Calculated properties

Formula & Symmetry & Case & Theory & Remark & Result \\
\hline
In$_6$As$_2$PSb$_3$ & C2/m & - & HSE06 & - & volume 25.0 Å³ per atom \\
TiRh$_2$Ga & P4/mmm & - & r2SCAN & - & energy of formation -0.81 eV per atom \\
SrMg$_2$PtCd & I4mm & - & PET-OMat-S (machine-learned potential) & - & shear modulus (Hill average) 16.46 GPa; Young's modulus (Hill average) 43.59 GPa; elastic constant C11 53.88 GPa; elastic constant C12 32.70 GPa; elastic constant C13 35.17 GPa; elastic constant C33 58.63 GPa \\
TaCo$_2$Ni & P4/mmm & - & WC & doubtful: it includes the strain energy of another functional's geometry & energy of formation -0.32 eV per atom \\
MgNi$_2$In & P6$_3$/mmc & - & PET-OMat-S (machine-learned potential) & - & volume 15.4 Å³ per atom \\
ZnPtO$_3$ & R3c & - & MACE-MPA-0 (machine-learned potential) & - & elastic constant C44 68.66 GPa; highest zone-centre vibration of the computed cell 613.0 cm⁻¹; Poisson's ratio (Hill average) 0.351; longitudinal speed of sound in a polycrystal 5.403 km/s; transverse speed of sound in a polycrystal 2.585 km/s; elastic Debye temperature 389.1 K \\
PtSBr2 & P21/m & -1% biaxial strain in the (100) plane & HSE06 & - & calculated smallest direct gap 2.244 eV \\
LaScPd$_2$ & P4/mmm & - & BEEF-vdW & - & volume 21.7 Å³ per atom \\
Ru4PtAl5 & P4/mmm & on the lattice of Co4PtAl5 & r2SCAN & - & mean distance to the nearest neighbour 2.471 Å; mean distance from the Ru site to its 8 nearest neighbours 2.474 Å \\
CsNaK$_2$I$_4$ & P2/m & - & MS-PBEl & - & hole mass (harmonic mean over directions) 1.393 m_e \\
VInAsF$_6$ & P3 & - & optB88-vdW+U & - & net moment 0.33 μB per atom \\
Hf$_4$ZnAlN$_2$ & P$\bar{6}$m2 & - & PBEsol & without LO-TO splitting & top optical phonon 551 cm⁻¹ \\
YPt$_3$P & P4mm & -3% biaxial strain in (001), no Poisson relaxation & HSE06 & - & density of states within about 0.2 eV of the Fermi level 0.285 states/eV per atom; energy relative to the unstrained cell 43.04 meV/atom; mean in-plane stress, positive in tension -14.33 GPa \\
W$_2$CrSe$_4$Te$_2$ & P3m1 & -3.6% [0001] uniaxial strain, lateral dimensions fixed & r2SCAN+rVV10 & not the ground state; doubtful; without LO-TO splitting & top optical phonon 352 cm⁻¹ \\
K$_2$Na$_2$TiTe$_4$ & C222 & +2% isotropic strain within the (100) plane & MACE-MPA-0+D3(BJ) (machine-learned potential) & - & energy relative to the unstrained cell 1.997 meV/atom; mean in-plane stress, positive in tension 0.406 GPa \\
Pd$_5$Ag$_2$Cu & I4/mmm & - & BEEF-vdW & - & calculated band gap 0.00 eV \\
NbPt$_2$ & I4/mmm & - & PBEsol & - & bulk modulus 263 GPa \\
In$_4$NPAs$_2$ & I$\bar{4}$ & - & PBEsol & - & elastic constant C44 40.67 GPa; Poisson's ratio (Hill average) 0.314; Vickers hardness (empirical estimate) 4.630 GPa; longitudinal speed of sound in a polycrystal 4.436 km/s; transverse speed of sound in a polycrystal 2.312 km/s; elastic Debye temperature 268.2 K \\
Ta$_3$NbAu$_6$ & Amm2 & - & PBEsol & - & energy of formation -0.12 eV per atom \\
Ta$_2$WSiC$_4$ & P3m1 & -1.6% isotropic strain within the (0001) plane & HSEsol & - & calculated band gap 0.00 eV \\
GaAlNP & P3m1 & - & AM05 & doubtful: it includes the strain energy of another functional's geometry & energy of formation -0.46 eV per atom \\
SrCdOSe & P6$_3$mc & - & MACE-MPA-0 (machine-learned potential) & - & elastic constant C44 20.52 GPa; Poisson's ratio (Hill average) 0.308; longitudinal speed of sound in a polycrystal 3.811 km/s; transverse speed of sound in a polycrystal 2.008 km/s; elastic Debye temperature 232.8 K \\
Ga$_4$NAs$_2$Bi & I$\bar{4}$2m & - & PET-OMat-S (machine-learned potential) & - & shear modulus (Hill average) 39.30 GPa; Young's modulus (Hill average) 98.33 GPa; elastic constant C11 106.9 GPa; elastic constant C12 44.33 GPa; elastic constant C13 48.92 GPa; elastic constant C33 94.75 GPa \\
SnPbSi2S6 & P312 & - & r2SCAN+rVV10 & doubtful & mean electron mass 0.62 electron masses \\